According to r2SCAN+rVV10, Co2MnSi(110) [Fm-3m] on AlInP2(100) [P-4m2] [zincblende (110)] has a minimum atom–atom distance between film and substrate of 2.21 Å and an interface dipole Δ of 0.32 eV.

At the r2SCAN+rVV10 level, Au(111) [Fm-3m] on MgTe(10-10) [P6_3mc] shows a minimum atom–atom distance between film and substrate of 2.66 Å and an interface dipole Δ of 0.32 eV.